Simulation summary

vacancy-ordered double perovskite Rb2PtI6, (1 1 0) surface plane, outermost layer 2 I, subsurface Rb2PtI2, from the bulk band edges; r2SCAN+rVV10; ionization energy 5.99 eV
chalcopyrite CdSnP2 (space group I-42d, #122), (1 0 3) surface plane, outermost layer a half layer of P, subsurface Sn, P and Cd, from the bulk band edges; r2SCAN+rVV10; ionization energy 5.08 eV
KAs4O6(N3) (space group P6/mmm, #191), (10-10) surface plane, outermost layer a half layer of O, subsurface 2 As, from the bulk band edges; DFT (r2SCAN); ionization energy 5.11 eV
YScO3 (space group P63/mmc, #194), (10-11) surface plane, outermost layer a half layer of Y, subsurface 2 O, from the bulk band edges; DFT (r2SCAN); ionization energy 4.86 eV
SrCaTi2O6 (space group Pmc21, #26), (1 0 0) surface plane, outermost layer O, subsurface Ti, from the bulk band edges; DFT (r2SCAN); ionization energy 6.80 eV
Ba5B4O10F2 (space group C2/c), (001) surface, ending in 2 O over B and O, from the bulk band edges; DFT (r2SCAN); ionization energy 5.69 eV
9R-BaRuO3 (space group R-3m, #166), (10-11) surface plane, outermost layer Ba, subsurface O, from the bulk band edges; DFT (r2SCAN); ionization energy 3.53 eV
Ba2NbWN5 (space group Cmc21), (010) surface, ending in half a plane of N over N and W, from the bulk band edges; hybrid DFT (HSE06); ionization energy 5.86 eV
Ba2AgTeO6 (space group I4/m, #87), (1 0 1) surface plane, outermost layer O, subsurface Ba, O and O, from the bulk band edges; hybrid DFT (HSE06); ionization energy 6.44 eV
Ca5Ga6O14 (space group Cmc21, #36), (1 0 0) surface plane, outermost layer 2 O, subsurface CaGa, from the bulk band edges; DFT (r2SCAN); ionization energy 5.76 eV
NaLa2IrO6 (space group P21/c, #14), (0 0 1) surface plane, outermost layer 0.5 O (out of 2 O), subsurface LaO, LaO, 2 O, NaIr, 2 O, LaO, LaO, 2 O and NaIr, from the bulk band edges; DFT (r2SCAN); ionization energy 4.37 eV
Ca3MoO6 (space group R-3), (21-34) surface, ending in Ca over CaO3, from the bulk band edges; hybrid DFT (HSE06); ionization energy 6.31 eV
Y6WO12 (space group R-3, #148), (21-34) surface plane, outermost layer 2 O, subsurface Y6WO8, from the bulk band edges; DFT (r2SCAN); ionization energy 5.67 eV
CaNbF7 (space group P21/m, #11), (1 1 -1) surface plane, outermost layer F, subsurface 3 F, from the bulk band edges; DFT (r2SCAN); ionization energy 9.92 eV
AgGaSeS (space group Cc, #9), (1 1 -1) surface plane, outermost layer S, subsurface Ga, from the bulk band edges; hybrid DFT (HSE06); ionization energy 6.40 eV
Cd2Si2As3P (space group C2), (101) surface, ending in As over Cd2Si2AsP, from the bulk band edges; hybrid DFT (HSE06); ionization energy 5.53 eV